First-principles data

We ran r2SCAN on ScLiSTe [#156] and found that its lattice parameter along the a axis is 4.003 angstrom, its c is 6.910 angstrom, its calculated density is 3.664 g/cm^3, its average nearest-neighbor distance ⟨d$_{NN}$⟩ is 2.526 angstrom and its average distance from Sc to its 3 nearest neighbors is 2.592 angstrom.
We ran mBEEF on ScCu5 [P6/mmm] and found that its ΔH$_f$ is -0.18 eV atom⁻¹.
When ZrPt3S4Se4 [P3m1] is calculated with rVV10, the orientationally averaged effective hole mass (harmonic average) is 0.724 m_e and the highest phonon frequency at q = 0 for the cell used in the calculation is 320.7 cm^-1.
We ran PBEsol on Ti$_6$N [#65] and found that its DOS near E$_F$ (about ±0.2 eV) is 0.766 states/eV per atom, its G$_H$ is 81.15 GPa, its VRH Young's modulus is 201.5 GPa, its isotropic Poisson ratio (VRH) is 0.242, its v$_L$ (polycrystal) is 6.995 km s⁻¹ and its polycrystalline transverse sound velocity is 4.082 km s⁻¹.
When CaBaH$_2$O$_2$At$_2$ [#8] is calculated with r2SCAN, the average electron effective mass is 0.28 m_e.
We ran mTASK on In$_2$TeS [#31] (-1% strain applied along the [001] axis) and found that its theoretical energy gap is 2.10 eV.
We ran LDA on BiPb$_2$Sr [#123] (+0.8% (110) biaxial strain) and found that its Fermi-surface average of v$_F$ is 6.299 10⁵ m/s, its E$_{strained}$ − E$_{unstrained}$ is 0.944 meV/atom and its average in-plane stress (tensile positive) is 0.684 GPa.
We ran r2SCAN on RhTi$_6$Te$_2$ [#189] and found that its calculated density is 6.676 g/cm^3, its average nearest-neighbor distance ⟨d$_{NN}$⟩ is 2.677 angstrom, its lattice parameter along the a axis is 7.292 angstrom, its c is 3.485 angstrom and its Rh-site bond length averaged over the 6 nearest neighbours is 2.510 angstrom.
When Cu$_2$RhBa [#166] is calculated with MACE-MPA-0 (machine-learned potential), the lowest optical phonon frequency at Γ (imaginary shown as negative) is 42.56 cm^-1.
When VRb$_3$O$_4$ [#215] is calculated with vdW-DF, the ΔH$_f$ is -2.42 eV atom⁻¹.
When ZnHgTe2 [P3m1] is calculated with PBEsol, the V/N is 31.1 Å³ per atom.
When BeZnTe2 [P3m1] (-0.75% biaxial strain in the (0001) plane) is calculated with r2SCAN, the E$_{strained}$ − E$_{unstrained}$ is 1.198 meV/atom and the average in-plane stress (tensile positive) is -0.964 GPa.
When Zn2Y [Fd-3m] is calculated with r2SCAN, the calculated density is 6.466 g/cm^3, the average nearest-neighbor distance ⟨d$_{NN}$⟩ is 2.868 angstrom, the lattice parameter along the a axis is 7.671 angstrom and the Zn-site bond length averaged over the 6 nearest neighbours is 2.712 angstrom.
We ran AM05 on MgIrCu$_2$ [#123] and found that its DOS near E$_F$ (about ±0.2 eV) is 0.539 states/eV per atom and its Fermi-surface average of v$_F$ is 4.966 10⁵ m/s.
We ran HSE06 on RuCaO$_4$ [#88] and found that its V/N is 13.1 Å³ per atom.
When HfZrN2 [P4/mmm] is calculated with PET-OMat-S (machine-learned potential), the lowest optical phonon frequency at Γ (imaginary shown as negative) is 169.4 cm^-1.